According to r2SCAN, the Hf_{Na} defect in cubic Laves phase NaAu₂ (1 in 8) has an average DOS within approximately ±0.4 eV of the Fermi level of 0.349 states/eV per atom. At the LDA level, the Bi_{Si} defect (next to 8 Ni and 3 Pt) in Pt₃Ni₅Si₄ [P3m1] (25% Bi) shows an average DOS within approximately ±0.4 eV of the Fermi level of 0.448 states/eV per atom. At the PBEsol level, the Ti_{Ni} defect (site 5 of 8) in ordered Ni₂Ge₀.₂₅Si₀.₇₅ [Pm] (1 in 16) shows an average DOS within approximately ±0.4 eV of the Fermi level of 0.536 states/eV per atom. According to SCAN, IrCu6Al [R-3m] has an average DOS within approximately ±0.4 eV of the Fermi level of 0.476 states/eV per atom. According to PBEsol, the Ga_{Mg} defect in Sc₆MgCdC₂ [Fm3̄m] (1 in 4) (remark: doubtful) has an average DOS within approximately ±0.4 eV of the Fermi level of 0.878 states/eV per atom. According to PBE, Ge substituting for Si in TiTaSi2 [Immm] (1 in 16) has an average DOS within approximately ±0.4 eV of the Fermi level of 0.501 states/eV per atom. At the r2SCAN level, CaZrIn₃Sn₃ [P4mm] shows an average DOS within approximately ±0.4 eV of the Fermi level of 0.458 states/eV per atom. At the PW91 level, Cd2SSe [R-3m] shows an average DOS within approximately ±0.4 eV of the Fermi level of 0.119 states/eV per atom. According to AM05, Ta₃NbSi₄C₈ [P3m1] has an average DOS within approximately ±0.4 eV of the Fermi level of 0.240 states/eV per atom. At the LDA level, the neutral V_{Ga} defect (next to 3 P and 1 Sb) in Ga₃PAsSb [P3m1] (24-atom cell) shows an average DOS within approximately ±0.4 eV of the Fermi level of 0.148 states/eV per atom. At the PBE+D3(BJ) level, TaWSe₄ [P6̄m2] shows an average DOS within approximately ±0.4 eV of the Fermi level of 0.366 states/eV per atom. According to PBEsol, CoNiSi₄ [R3̄m] has an average DOS within approximately ±0.4 eV of the Fermi level of 0.217 states/eV per atom. At the PBE level, the neutral Te_{Ge} defect in GeSb₂Te₄ [R3̄m] (28-atom cell) (remark: doubtful: the average over energy may be far from the value at the Fermi level itself, and can even change the other way) shows an average DOS within approximately ±0.4 eV of the Fermi level of 0.489 states/eV per atom. According to rSCAN, white tin (Sn) has an average DOS within approximately ±0.4 eV of the Fermi level of 0.430 states/eV per atom. At the PBE level, the neutral Ti_{Ta} defect in TiTaAl₄ [Imma] (24-atom cell) shows an average DOS within approximately ±0.4 eV of the Fermi level of 0.470 states/eV per atom. According to LDA, Sb substituting for Mo (site 2 of 2) in MoN [P63/mmc] (1 in 16) has an average DOS within approximately ±0.4 eV of the Fermi level of 0.412 states/eV per atom.